Calculated properties

With r²SCAN+rVV10, we obtain for zinc blende GaN with Mg on 4.17% of the cation sites and Ta on 2.08% of the cation sites (stress-free, one quasi-random Ga45Mg2TaN48 cell) a volume per cation site of 22.87 Å³.
Calculations on Si-terminated ZrSi₂(021) with one Zr atom 4.3 Å below the surface replaced by Pd (axes c < a < b) with r²SCAN+rVV10 on rescaled rev-vdW-DF2 geometries (remark: the same calculation in rev-vdW-DF2 missed its lab check on pure metals) yield a substitution energy (Pd taken from solid Pd, Zr returned to solid Zr) of 3.32 eV and a segregation energy (from the like site 4.6 Å deep, negative if this site is favored) of 0.18 eV.
Calculations on atomic Zr adsorbed on Al-terminated D023-ZrAl3(110) with optB88-vdW//rev-vdW-DF2 (remark: the same calculation in rev-vdW-DF2 missed its lab check) yield a formation energy (against Zr(s)) of 0.56 eV.
With DD-PBE0 on HSE06 geometries, we obtain for a Zn–Mg defect pair (Zn(Al)–Mg(Al)) in wurtzite AlN (charge +1, spin 3/2, about C1 symmetry, nucleus: N with 3 Al at 1.91 Å and 1 Mg at 2.25 Å, with the most spin) (remark: the ground state is unsure) an isotropic ¹⁴N hyperfine coupling a of 5.18 MHz, an axial ¹⁴N hyperfine coupling b (A∥ = a + 2b) of 10.2 MHz, a quadrupole coupling eQVzz/h of ¹⁴N of 5.15 MHz and a net spin on the atom (in its Voronoi cell) of 0.655 electrons.
Calculations on a Hg-for-Mg substitution in rock salt MgO (charge -1, spin 1/2, about Oh symmetry, nucleus: Mg with 6 O at 1.93 to 2.13 Å, 4.29 Å from the atom with the most spin, mean of 6 alike) with PBEsol on HSE06 geometries (remark: the isotropic part lacks core polarization) yield an isotropic ²⁵Mg hyperfine coupling a of -8.19 MHz and an axial ²⁵Mg hyperfine coupling b (A∥ = a + 2b) of -0.29 MHz.
Calculations on the surface reaction CH₃CH₂I* → CH₂CH₂I* + H* over Ir(111) in the presence of 3.1 adsorbed acac groups per nm² (1.61 nm² cell, acac: acetylacetonate) with harmonic transition-state theory on RPBE//rev-vdW-DF2 (remark: the layer has a lower arrangement that the search missed; the barrier may be too high, as the path starts above the reactants' lowest state; the layer rearranges into a higher form than its reference, and a lower one may exist; the search may have missed a lower arrangement of the layer; the reactant is unbound in this method, so this means little) yield a log10 of the forward rate constant in s⁻¹ (200 °C) of -12.1, a log10 of the forward rate constant in s⁻¹ (300 °C) of -7.9 and a log10 of the forward rate constant in s⁻¹ (400 °C) of -4.9.
Calculations on interstitial B in amorphous Ru₈₀P₂₀ (relaxed from the largest voids, mean over sites) with r2SCAN (remark: not checked against measurements; a learned potential made the glass; some hops end in hardly any well) yield a solution energy at the easiest hop's saddle (against bulk B) of 0.52 eV.
Calculations on the band of the antisymmetric C-H stretch of CH3 bonded to C (2 modes per cell) at the reacting site after the step O-SiMe3* + ZnEt2 → O-ZnEt* + SiMe3Et (earlier: SiMe3(NMe2) binds at O-H and loses NMe2 as HNMe2) on SiO₂(101) (α-cristobalite, 4.9 single silanols/nm²) (1.6 nm² cell) with rev-vdW-DF2 (remark: not checked against measurements; the product may have lower forms) yield an infrared intensity (per cell, field normal to the surface) of 17 km/mol.
Calculations on gaseous Bi(OH)3 (name: trihydroxobismuth) with binary-encounter-Bethe (BEB) theory on G0W0 levels//ωB97X-D3(BJ) (remark: not checked against measurements) yield a total electron-impact ionization cross section at 100 eV of 10.3 Å², a total electron-impact ionization cross section at 200 eV of 8.53 Å², a total electron-impact ionization cross section at 500 eV of 5.17 Å² and a total electron-impact ionization cross section at 1000 eV of 3.17 Å².
Calculations on an In atom (bonded to 5 O; to 6 O without the defect; 2.47 Å from the defect) at interstitial H (charge -1; as a hydroxyl; nearest metals In at 2.4 Å, In at 2.5 Å, In at 2.6 Å, Zn at 2.6 Å and In at 2.9 Å) in indium zinc oxide (amorphous, 2 In per 1 Zn) with r2SCAN (remark: such values missed their lab check, which had only other elements; a learned potential made the glass; the structure isn't a minimum in HSE06; it may ionize in a larger cell; metals trap two of the electrons, and in HSE06 such forms are almost never as stable as charge +1; includes a lasting rearrangement of the glass) yield a quadrupole coupling C_Q of ¹¹⁵In of 215 MHz and a field-gradient asymmetry η of 0.70.
With PBEsol, we obtain for diffusion of the Al vacancy along the coincidence interface of Al3Sc(111) with N-terminated wurtzite AlN(000-1) (matched at 4:13 surface cells, rotated by 13.9°, AlN strained by 3.2% and 3.2%) (remark: the same calculation in r2SCAN missed its lab check; an idealized interface) a migration barrier (along [10-1]) of 0.94 eV, a migration barrier (along [-12-1]) of 0.98 eV, a migration barrier in the easiest direction minus the bulk's of -0.05 eV and a migration barrier in the easiest direction minus the bulk's, plus the segregation energy of -0.81 eV.
Calculations on Ga on In's site beside a vacancy of Se in free-standing monolayer InSe with HSE06 (remark: such values missed their lab check) yield a transition level above valence band (+2/+1) of 0.21 eV, a transition level below conduction band (+2/+1) of 2.06 eV, a transition level relative to the vacuum level (+2/+1) of -6.23 eV, a transition level above valence band (+1/0) of 0.49 eV, a transition level below conduction band (+1/0) of 1.78 eV and a transition level relative to the vacuum level (+1/0) of -5.95 eV.
With r²SCAN on HSE06 geometries, we obtain for Y on Zr's site next to a vacancy of O in ZrSiO4 in I41/amd (charge 0, spin 1/2, about Cs symmetry, nucleus: Si with 3 O at 1.61 to 1.62 Å, with the most spin) (remark: this charge is never the stable one; the isotropic part lacks core polarization) an isotropic ²⁹Si hyperfine coupling a of -556 MHz and an axial ²⁹Si hyperfine coupling b (A∥ = a + 2b) of -42.7 MHz.
With r2SCAN, we obtain for Ni at the Σ5(001) twist GB in fcc Cu (1.56 solute atoms per nm²) (remark: this method missed its lab check; the solute's site lies off the boundary plane) a segregation energy from its most stable site in bulk Cu (negative if bound) (most stable site) of 0.01 eV.
Calculations on one NH3 molecule in GeSe₂ with an amorphous structure with r²SCAN+rVV10 (remark: not checked against measurements; a learned potential made the glass; in some cells a lower path may be missing, or counted from a lower form of the glass, or the top is approximate, as no saddle converged, or one of the path's saddles is unconfirmed, so the barrier may be too low) yield a barrier to diffusion (highest point of the easiest path through the glass, relative to the lowest site, median over 5 cells) of 0.96 eV and a barrier to diffusion with zero-point energy (highest point of the easiest path through the glass, relative to the lowest site, median over 5 cells) of 0.99 eV.
With r²SCAN+rVV10 on r²SCAN geometries, we obtain for an extra Rh atom in amorphous silicon oxycarbide with 9% C and no H (Fermi level at mid-gap) (remark: not checked against measurements; the glass is a bond-switching model) a most stable charge state of 0.00 e.
Calculations on the elementary step CH₃OH* → CH₂OH* + H* on Mo(321) precovered with 2.4 cyclopentadienyl groups per nm² (1.67 nm² cell) with RPBE//rev-vdW-DF2 (remark: not checked against measurements; the layer has a lower arrangement that the search missed) yield a reaction energy (each species adsorbed separately) of -0.05 eV.
With HSE06, we obtain for C on O's site next to Sn on In's site in bixbyite In2O3 in Ia-3 (charge 0, spin 1/2, on the In site with 6 O at a mean 2.18 Å, about C1 symmetry, nucleus: C with 1 Sn at 2.12 Å and 3 In at 2.15 to 2.40 Å, part of the defect and with the most spin) an isotropic ¹³C hyperfine coupling a of 58.2 MHz, an axial ¹³C hyperfine coupling b (A∥ = a + 2b) of 58.0 MHz, a net spin on the atom (in its Voronoi cell) of 0.714 electrons, a net s spin on the atom (in its PAW sphere) of 0.020 electrons and a net p spin on the atom (in its PAW sphere) of 0.337 electrons.
Calculations on Sn on Zn's site near the interface of amorphous Al2O3 on ZnO(11-20) (2.3 Å into the ZnO from interface 1) with HISS (remark: one site in one model; shallow levels aren't counted) yield a stable charge with the Fermi level at the VBM of ZnO of 2 e and a stable charge with the Fermi level at the CBM of ZnO of 0.00 e.
With optB86b-vdW, we obtain for WS₂ multilayer (5 layers, AbA/BcB/CbC/BaB/AcA stacking, bottom to top) (sites lettered from the bottom, anions in capitals) (remark: not checked against measurements; this method probably binds layers somewhat too strongly) an interlayer binding energy (per interface) of 25.18 meV/Å².
Calculations on a Cl–B defect pair (Cl(C)–B(C)) in 4H-SiC (4H polytype, charge -1, spin 1/2, on the hexagonal site of C and the quasi-cubic site of C, about C1 symmetry, nucleus: Si with 4 C at 1.89 to 1.90 Å and 1 Si at 2.65 Å, 2.65 Å from the atom with the most spin) with r²SCAN on HSE06 geometries (remark: the isotropic part lacks core polarization) yield an isotropic ²⁹Si hyperfine coupling a of -21.0 MHz and an axial ²⁹Si hyperfine coupling b (A∥ = a + 2b) of -0.95 MHz.
Calculations on vacant Al site near the boundary between Al₂O₃ and Al₀.₂₅Ga₀.₇₅N(0001) (3.4 Å into the Al0.25Ga0.75N from interface 1, the Ga face, (0001), of Al0.25Ga0.75N against Al2O3, at a site bonded to 4 N, Fermi level at the VBM of Al0.25Ga0.75N, against fcc Al) with r2SCAN (remark: one site in one model; the defect moves or rebonds away from this site; not checked against measurements) yield a formation energy (charge +4) of 9.20 eV, a formation energy (charge +3) of 8.73 eV and a formation energy (charge +2) of 9.25 eV.
With HSE06, we obtain for a Be–Al defect pair (Be(B)–Al(B)) in h-BN in #194 (at the measured lattice, charge 0, spin 1/2, about C1 symmetry, nucleus: N with 2 B at 1.41 Å and 1 Be at 1.55 Å, 2.55 Å from the atom with the most spin) an isotropic ¹⁴N hyperfine coupling a of 7.68 MHz, an axial ¹⁴N hyperfine coupling b (A∥ = a + 2b) of 3.44 MHz, a quadrupole coupling eQVzz/h of ¹⁴N of -1.73 MHz, a field-gradient asymmetry η of 0.37, a net spin on the atom (in its Voronoi cell) of 0.057 electrons and a net s spin on the atom (in its PAW sphere) of 0.003 electrons.
Calculations on the reaction Ta-N + HCl → Ta-Cl + H-N of one molecule with one Ta-N bond in Ta₃N₅ with an amorphous structure (at one 2.06 Å bond picked as typical, with the attacked Ta bonded to 5 N, and the leaving N to 4 Ta at angles of 100°, 112° and 134° to the bond) with rev-vdW-DF2 on r²SCAN+rVV10 geometries (remark: the same calculation in r2SCAN+rVV10 missed its lab check on reaction energies; a learned potential made the glass; other bonds change too; the search is unsure in glasses with a metal; the molecule splits at another bond first; the attacked bond doesn't fully break) yield a reaction energy (from the free gas and the empty glass, negative if favourable) of 1.95 eV.